hybrid DFT (HSE06) predicts that AuRu(PO₄)₂ (No. 2) has a calculated minimum direct band gap of 1.99 eV.
hybrid DFT (HSE06) gives InVBr₄ (No. 12) a calculated minimum direct band gap of 1.72 eV.
hybrid DFT (HSE06) gives Ca4AcO(BO3)3 (Cm) a calculated minimum direct band gap of 5.81 eV, a calculated electronic band gap E_g with SOC included of 5.80 eV and a calculated lowest direct bandgap including spin-orbit interaction of 5.80 eV.
hybrid DFT (HSE06) gives Rb₃K₂NaBr₆ (No. 12) a calculated minimum direct band gap of 5.48 eV, a calculated electronic band gap E_g with SOC included of 5.31 eV and a calculated lowest direct bandgap including spin-orbit interaction of 5.31 eV.
hybrid DFT (HSE06) gives BSeF (P3m1) a calculated minimum direct band gap of 5.08 eV, a calculated electronic band gap E_g with SOC included of 3.92 eV and a calculated lowest direct bandgap including spin-orbit interaction of 4.95 eV.
hybrid DFT (HSE06) predicts that InSnF₇ (No. 14) has a calculated minimum direct band gap of 5.70 eV, a calculated electronic band gap E_g with SOC included of 5.70 eV and a calculated lowest direct bandgap including spin-orbit interaction of 5.70 eV.
hybrid DFT (HSE06) predicts that Tl2ErYS4 (P2/m) (remark: 4f levels left out) has a calculated minimum direct band gap of 2.40 eV, a calculated electronic band gap E_g with SOC included of 1.83 eV and a calculated lowest direct bandgap including spin-orbit interaction of 2.36 eV.
hybrid DFT (HSE06) gives Cs2AgNpI6 (P-3m1) a calculated minimum direct band gap of 3.24 eV.
hybrid DFT (HSE06) gives AgCrTiS4 (P2/m) a calculated minimum direct band gap of 1.00 eV.
DFT (r2SCAN) gives Rb₃Pa₃UN₈ (No. 166) a calculated minimum direct band gap of 1.89 eV and a calculated electronic band gap E_g with SOC included of 1.32 eV.
hybrid DFT (HSE06) gives NaAg₂LaCl₆ (No. 148) a calculated minimum direct band gap of 4.82 eV and a calculated electronic band gap E_g with SOC included of 4.72 eV.
hybrid DFT (HSE06) gives Rb2CuAuF6 (I4/mmm) a calculated minimum direct band gap of 2.57 eV and a calculated electronic band gap E_g with SOC included of 2.47 eV.
hybrid DFT (HSE06) gives Ag₃(NO₃)₂(SCN) (No. 2) a calculated minimum direct band gap of 3.55 eV and a calculated electronic band gap E_g with SOC included of 3.37 eV.
hybrid DFT (HSE06) predicts that C16H13CuIN2P (P-1) has a calculated minimum direct band gap of 3.11 eV, a calculated electronic band gap E_g with SOC included of 3.01 eV and a calculated lowest direct bandgap including spin-orbit interaction of 3.01 eV.
hybrid DFT (HSE06) gives In₃SeBr₇ (No. 156) a calculated minimum direct band gap of 3.14 eV, a calculated electronic band gap E_g with SOC included of 2.96 eV and a calculated lowest direct bandgap including spin-orbit interaction of 3.00 eV.
hybrid DFT (HSE06) gives BaPr₂MnS₅ (No. 140) (remark: 4f levels left out) a calculated minimum direct band gap of 2.11 eV.
r2SCAN+rVV10 gives Rb₂CuPS₄ (No. 70) a calculated minimum direct band gap of 1.84 eV.
hybrid DFT (HSE06) predicts that Cu₅O₄(PO₄)₂ (No. 2) has a calculated minimum direct band gap of 1.74 eV.
hybrid DFT (HSE06) predicts that SrCa₂US₆ (No. 146) has a calculated minimum direct band gap of 2.50 eV, a calculated electronic band gap E_g with SOC included of 2.22 eV and a calculated lowest direct bandgap including spin-orbit interaction of 2.26 eV.
hybrid DFT (HSE06) gives Rb₃Gd(PO₄)₂ (No. 164) a calculated minimum direct band gap of 6.55 eV.
hybrid DFT (HSE06) predicts that Rb₃Sm₂TbTe₆ (No. 12) (remark: 4f levels left out) has a calculated minimum direct band gap of 2.53 eV, a calculated electronic band gap E_g with SOC included of 1.61 eV and a calculated lowest direct bandgap including spin-orbit interaction of 2.42 eV.
hybrid DFT (HSE06) gives GdCu2O4 (I41/a) a calculated minimum direct band gap of 1.90 eV.
hybrid DFT (HSE06) gives Na₆MnF₈ (No. 225) a calculated minimum direct band gap of 4.85 eV.
hybrid DFT (HSE06) predicts that Cs₂CeCu₃F₁₂ (No. 166) has a calculated minimum direct band gap of 3.25 eV.
hybrid DFT (HSE06) gives C14H12O6S3 (C2/c) a calculated minimum direct band gap of 2.47 eV and a calculated electronic band gap E_g with SOC included of 2.47 eV.
hybrid DFT (HSE06) predicts that C₈H₁₁N₅O₃ (No. 2) has a calculated minimum direct band gap of 4.24 eV and a calculated electronic band gap E_g with SOC included of 4.22 eV.
GW (G₀W₀@HSE06) gives Cd₂Sn₂Sb₃P (No. 5) a calculated minimum direct band gap of 0.36 eV, a Z factor at the valence band edge of 0.74 and a renormalisation factor Z at the conduction-band minimum of 0.76.
GW (G₀W₀@r2SCAN) gives SrZn₂As₂ (No. 164) a calculated minimum direct band gap of 1.25 eV, a Z factor at the valence band edge of 0.77, a renormalisation factor Z at the conduction-band minimum of 0.79, a calculated electronic band gap E_g with SOC included of 1.16 eV and a calculated lowest direct bandgap including spin-orbit interaction of 1.16 eV.
hybrid DFT (HSE06) gives HeZn₆O₆ (No. 200) a calculated minimum direct band gap of 3.06 eV and a calculated electronic band gap E_g with SOC included of 3.04 eV.
hybrid DFT (HSE06) gives RaCaCl₄ (No. 13) a calculated minimum direct band gap of 6.57 eV, a calculated electronic band gap E_g with SOC included of 6.53 eV and a calculated lowest direct bandgap including spin-orbit interaction of 6.53 eV.
hybrid DFT (HSE06) predicts that C₆H₁₈MnN₄Se₃Sn (No. 2) has a calculated minimum direct band gap of 2.52 eV and a calculated electronic band gap E_g with SOC included of 2.51 eV.
hybrid DFT (HSE06) gives C₁₅H₁₅FN₂O₃ (No. 2) a calculated minimum direct band gap of 4.22 eV and a calculated electronic band gap E_g with SOC included of 4.22 eV.